Formula  Symmetry  Functional  Volume [Å³ per atom]
NbO(AsO₄)  No. 85  r2SCAN meta-GGA  12.6
SrAc₂Te₇  No. 65  r²SCAN+rVV10  35.3
YCuCdP₂  No. 156  r2SCAN meta-GGA  19.9
lithium disulfide  No. 136  r2SCAN meta-GGA  19.4